DFT results

| crystal | space group | case | theory | result |
|---|---|---|---|---|
| MnLiF$_{4}$(0 1 0) slab | P2$_{1}$/c | 4.6 Å film | DFT-r2SCAN | net magnetic moment μ 0.7 μ_B/atom |
| ScPd9Ag2 | P4/mmm | Au substituting for Ag, 1 in 8 | DFT-HSE06 | average DOS within approximately ±0.4 eV of the Fermi level 0.615 states/eV per atom |